[DFT-r2SCAN] cubic LiNa2Sb [#216]: heat of formation = -0.61 eV atom⁻¹
[DFT-r2SCAN] monoclinic NbP4 [#15]: heat of formation = -0.42 eV atom⁻¹